Computed values

reduced-density amorphous InGaZnO4 (ρ = 4.75 g cm⁻³), O atom (bonded to 2 In and 1 Zn; 3.14 Å from the defect) at an O vacancy holding one H (charge +1; as H on metal; the missing O was bonded to 2 Ga and 1 Zn; nearest metals Zn at 2.0 Å, Ga at 2.5 Å, Ga at 3.3 Å, In at 3.6 Å and In at 3.7 Å) | LAK on r2SCAN geometries (remark: such values missed their lab check; a learned potential made the glass; includes a lasting rearrangement of the glass) | electric quadrupole coupling constant C_Q of the O-17 nucleus: 5.48 MHz